Computed values

Compound, Symmetry, System, Theory, Remark, Result
AgCoO2, No. 194, -, "HSE06, with r²SCAN's spin-orbit correction", -, theoretical band gap in the photodiode 2.74 eV
Tb2MnO4(PO4), I-4m2, -, HSE06, 4f levels left out, theoretical least direct gap 3.29 eV; theoretical band gap with spin-orbit coupling 3.21 eV
Sr5Al2Sb6, No. 55, -, r²SCAN+rVV10, -, net magnetic moment 0.00 μB/atom
Li2GeSe3, No. 36, -, r²SCAN+rVV10, -, density 3.85 g/cm³; energy above competing phases 23 meV/atom; cohesive energy 3.43 eV/atom
BeCd2ZnAs8, P-1, -, HSE06, -, theoretical band gap 0.95 eV
Cu5Zn4Al, No. 164, -, r²SCAN, -, shear modulus 46 GPa; Young's modulus 124 GPa
Ag3CdIn4, No. 38, (122) facet, r²SCAN+rVV10, -, surface energy 0.64 J/m2
Sr2Pd2Al, Immm, -, r²SCAN, -, ratio of the second-greatest to the greatest of the three principal plasma energies 0.58; share of sunlight that a flat surface absorbs 37 %; transmittance of daylight through a film 10 nm thick 47 %; plasmonic quality −ε1/ε2 at 633 nm 0.86; reflectance at 633 nm 61 %; contrast of the reflectance between polarisations at 633 nm 48 points
ScAl5C4O, No. 160, -, r²SCAN+rVV10, -, net magnetic moment 0.00 μB/atom
YSc2Se3, P-3m1, -, PBEsol, -, density 5.55 g/cm³; energy above competing phases 31 meV/atom; states at Fermi level 0.55 per eV per atom
NH4WO3, P-4m2, -, "r²SCAN, for the best-conducting or the mean polarisation", -, energy of the lowest plasmon for the best-conducting or the mean polarisation 2.36 eV
Mg7In4, No. 187, -, r²SCAN, -, net magnetic moment 0.00 μB/atom
ordered Mg0.5Zn0.5Te, No. 115, -, r²SCAN+rVV10, -, volume 30.7 Å³/atom
Ba4Bi2CdZnO12, No. 166, -, r²SCAN+rVV10, -, shear modulus 53 GPa; Young's modulus 137 GPa
MgGeP2, I-42d, (110) surface, r²SCAN, -, ionization energy 5.68 eV
CsRb2Hf3Ge3TaO16, Cmc21, -, r²SCANh, -, volume 21.0 Å³/atom